Simulation summary

Compound, Symmetry, System, Method, Remark, Electron band mass [mₑ]
C4H2N10O7, Pc, under an applied pressure of 3 GPa, LDA, doubtful, 4.41
Cd3Be5S4Se4, P3m1, at 16 GPa, PBEsol, doubtful: the gap is so narrow that the bands may be inverted, 0.17
CO2, Pbcn, under an applied pressure of 0.5 GPa, LDA, -, 0.98
AuAlGeSe4, I-4, -, HSE06, -, 0.17
BaFBr, P4/nmm, in the unit cell of BaFCl, PBEsol, -, 0.48
WMoO4, Amm2, -, TM, doubtful, 0.62
ScTiTaO6, P-31c, -, HSE06, -, 1.65
calcite-type FeBO3, -, uniaxially strained by +2% along [0001], PBEsol, doubtful, 1.73
C22H15I2O6P, P1, -, rVV10, -, 3.97
C3H9ClSi, P21/m, under an applied pressure of 1.5 GPa, rVV10, -, 0.56
Na4K2I5Cl, C2/m, strained +2.4% in shear between [010] and [001], PBEsol, -, 0.30
C8H6S2, P21/c, -1.5% uniaxial strain along [001], SCC-DFTB+LJ (tight binding), -, 8.16
C46H44N6S2, P-1, -, rVV10, doubtful, 3.02
ordered Ba0.5Sr0.5Cl2, P4/mmm, "+2.4% biaxial strain parallel to (110), zero out-of-plane strain", LDA, -, 0.37
Ca2Ga2O5, Ima2, "+2% biaxial strain parallel to (001), zero out-of-plane strain", r2SCAN, -, 0.31
Sc2S2Te, Immm, +3% biaxial strain in the (001) plane, AM05, -, 0.57
CdI2-type HfS2, -, uniaxially strained by -1% along [0001], TASK, -, 0.63
C4H4GaI3N2, P-1, ε_biax = -1.6% in the (001) plane, r²SCAN+D3(BJ), doubtful, 5.92
C6I6, P21/c, -0.75% biaxial strain in the (001) plane, r²SCAN+D3(BJ)-ATM, -, 0.63
MgMoN2, P63/mmc, -0.5% uniaxial strain along [11-20], TASK, -, 0.57
Li5PTe, P4/mmm, -, HSE12, -, 0.39
C6H4BrNO, P21/c, under an applied pressure of 6 GPa, r²SCAN+D3(BJ), -, 2.31
PbZnSe2, I-42d, -, r2SCAN, doubtful, 0.42
CuGaSTe, Cc, -, r2SCAN, -, 0.12